Simulation summary

## intermetallic NiAl (space group Pm-3m), Zn dissolved, element-rich limits at μi = μi(pure element) or where a vacancy formation energy reaches zero, other compounds neglected
optB86b-vdW on r2SCAN geometries results
remark: the same calculation in r2SCAN missed its lab check; this route is in doubt
equilibrium activation energy of diffusion by Ni vacancies, from its most stable site (Ni-rich): 5.53 eV
equilibrium activation energy of diffusion by Al vacancies, from its most stable site (Ni-rich): 2.62 eV
equilibrium activation energy of diffusion by Ni vacancies, from its most stable site (Al-rich): 2.50 eV
equilibrium activation energy of diffusion by Al vacancies, from its most stable site (Al-rich): 3.84 eV